Computed values

Calculations on YPtAs (space group P63/mmc) with DFT (r2SCAN) yield an interband contribution to ε2 at 0.5 eV of 9.5, an interband contribution to ε2 at 0.75 eV of 35, an interband contribution to ε2 at 1 eV of 20, an interband contribution to ε2 at 1.25 eV of 19, an interband contribution to ε2 at 1.5 eV of 20 and an interband contribution to ε2 at 2 eV of 14.